Simulation summary

reaction Si(OSiH$_3$)F$_2$-OSiH$_3$ + HO$_2$⁻ (aq, Si-O cleavage, anion O-O bond kept, SiO$_2$ cluster model), 3 further explicit waters, etchant at 1 mol/L, associative path by ωB97M-V/C-PCM//B3LYP-D4 (remark: this method missed its lab check; the change with temperature is unreliable) => log10 of the per-bond transition state theory rate in s⁻¹ at 80 °C in 1 M etchant 1.0
wurtzite Al$_{0.67}$Sc$_{0.33}$N:Zn (6.25% of cation sites) with compensating N vacancies (2.08% of N sites), stress-free, one quasi-random Al29Sc16Zn3N47 cell, uniform polarization reversal through the layered hexagonal structure by GGA-PBEsol => switched charge density along c divided by two (P$_s$) 104.4 μC/cm²
gas-phase reaction Al(OiPr)3 + H2O → Al(OH)(OiPr)2 + iPrOH by ωB97M(2)//PBE0-D3(BJ) (remark: not checked against measurements) => 298 K reaction enthalpy 1.6 kJ/mol
zinc oxide (P6$_3$mc), I2 stacking fault on (0001), under 2% tensile biaxial strain in the plane by LDA on r2SCAN geometries => electron potential-energy step across the fault, towards the cation face -0.245 eV
amorphous ZrF$_4$, reaction Zr* + F* + Sn(acac)2(g) → Zr(acac)* + SnF(acac)(g) at a top Zr atom (originally bonded to 6 F), 1.39 nm² cell by ωB97M-V//r2SCAN+rVV10 (remark: not checked against measurements; one site of one small amorphous model) => ligand-uptake reaction energy -0.96 eV
splitting of Al(CH$_3$)$_2$Br* into co-products Al(CH$_3$)Br* and CH$_3$* on the (111) face of molybdenum by harmonic transition-state theory on RPBE//rev-vdW-DF2 => log10 of the forward rate coefficient in s⁻¹ at 200 °C 6.5, log10 of the forward rate coefficient in s⁻¹ at 300 °C 7.5, log10 of the forward rate coefficient in s⁻¹ at 400 °C 8.2, base-10 logarithm of the per-site reverse rate constant in s⁻¹ at 300 °C and unit coverages 8.0, common logarithm of the reaction probability per molecule striking the surface from the gas at 300 °C 0.0
bare buckled-dimer Ge(100)-p(2×2) vs a-SiO$_2$ (4.1 OH/nm²), initial uptake of PCl3 with no inhibitor, precursor at 10 Pa by transition-state theory on optB88-vdW//r2SCAN+rVV10 (no better than guessing on published processes) (remark: r2SCAN+rVV10 missed its lab check on sticking probabilities; first steps on ideal surfaces, not a film's selectivity; one patch of a glass that a learned potential made; the limits are for a further step that takes 1 s or no time; the slab has a lower form; this approach missed its lab check on selectivity; uptake on bare Ge may be too low) => lower bound on log10 of the ratio of the uptake rate on bare Ge to that on SiO$_2$ at 400 °C 7.3, lower bound on log10 of the ratio of the uptake rate on bare Ge to that on SiO$_2$ at 500 °C 4.8, lower bound on log10 of the ratio of the uptake rate on bare Ge to that on SiO$_2$ at 600 °C 2.8, upper limit of the log10 uptake rate ratio, bare Ge vs. SiO$_2$, at 400 °C 8.6, upper limit of the log10 uptake rate ratio, bare Ge vs. SiO$_2$, at 500 °C 7.7, upper limit of the log10 uptake rate ratio, bare Ge vs. SiO$_2$, at 600 °C 6.8
amorphous In-Ga-Zn oxide (In:Ga:Zn = 10:1:1), In atom (bonded to 6 O at 2.15 to 2.25 Å), defect-free, quenched sample 1 by HSE06 on r2SCAN geometries (remark: such values missed their lab check, which had only other elements; a learned potential made the glass) => C_Q (e²qQ/h) of ¹¹⁵In 150 MHz
amorphous Al2O3 with 7.2 OH per nm², (benzene)(1,3-cyclohexadiene)ruthenium adsorbed, 1.11 nm² cell, gas at 10 Pa by transition-state theory on HSE06-D3(BJ)//r2SCAN+rVV10 (remark: not checked against measurements; includes a surface proton's move; one patch of a glass that a learned potential made; the slab has a lower form) => log₁₀ of the equilibrium fractional surface coverage of the undissociated molecule at 250 °C, reactions excluded -3.9
(La, Al) co-substituted perovskite SrTiO$_3$ (3 La on Sr sites and 3 Al on Ti sites per 8 formula units), one quasi-random cell, stress-free, space group P1 by r2SCAN+rVV10 (remark: not checked against measurements) => mean bond distance around Sr 2.704 Å, shortest Sr–ligand distance 2.573 Å, Sr effective coordination number 11.1, largest deviation of Sr from its ideal lattice site 0.13 Å, mean bond distance around La 2.647 Å, shortest La–ligand distance 2.515 Å
the gas-phase dissociative electron attachment e⁻ + GeCl3I → GeCl3 + I⁻ by CCSD(T)//ωB97X-D3(BJ) (remark: not checked against measurements) => 0 K thermochemical threshold energy -0.40 eV
bare TiN(100) slab, reaction MoCl5 → MoCl4* + Cl* at a full inhibitor layer of 1-hexyne (bound by BuCCH → C6H9* + ½ H2; 5.6 per nm²), 1.78 nm² cell by optB88-vdW//r2SCAN+rVV10 (remark: not checked against measurements; the inhibitors move aside, over an unknown barrier; the top may be a constrained point on the way into the layer) => energy of the transition state with respect to the separated reactants -0.10 eV, ΔE$_{TS}$, inhibited minus uninhibited surface, each at its best site 4.96 eV
gas-phase DEA reaction HfI$_4$ + e⁻ → HfI$_3$⁻ + I by B2GP-PLYP-D3(BJ)//ωB97X-D3(BJ) (remark: not checked against measurements; a ground state's spin is unsure) => 0 K thermochemical threshold energy 2.58 eV
gaseous InFCl, name: chlorofluoroindium by r2SCAN-D4//ωB97X-D3(BJ) (remark: not checked against measurements) => vertical ionization energy 9.60 eV, adiabatic ionization potential 8.62 eV, vertical electron affinity 2.60 eV, adiabatic electron affinity E$_{ea}$ 3.13 eV, vertical detachment energy of the anion 3.47 eV
polar o-phase (Pca21) Hf$_{0.5}$Zr$_{0.5}$O$_2$ (111) film with 2 layers of metal ions and vacuum on both sides, polar axis c, Hf and Zr in alternate planes, with 4 H2O taken up on each face per 45 Å² cell by r2SCAN+rVV10 (remark: not checked against measurements; some molecules are loosely bound and turn easily; sensitive to the arrangement of H; the k-mesh can miss a band edge) => electron affinity E$_{vac}$ − E$_C$ (bulk E$_C$, surface with positive bound polarization charge) 1.17 eV, electron affinity χ of the negatively poled surface, referenced to the bulk conduction band minimum 1.48 eV
4H-silicon carbide (P6$_3$mc), silicon monovacancy adjacent to an interstitial fluorine atom (V$_{\mathrm{Si}}$–F$_{\mathrm{i}}$), 4H polytype, charge 0, spin 3/2, on the hexagonal site of Si, about Cs symmetry, nucleus: Si with 4 C at 1.83 to 1.90 Å, 1.83 Å from the atom with the most spin, mean of 4 alike by PBEsol on HSE06 geometries (remark: a state with opposed spins is lower; not HSE06's ground state) => site spin magnetisation (Voronoi-cell integration) 0.018 electrons